crystal  space group  theory  result
Cu2CdWO6  Pbca  r2SCAN+U  ΔEf -1.47 eV/atom
AlF₃  P6₃22, no. 182  r2SCAN meta-GGA  high-frequency dielectric constant 2.04; frequency of the lowest-lying optic mode at the zone centre 210 cm^-1; frequency of the highest optical mode at the Γ point (LO–TO splitting included) 786 cm^-1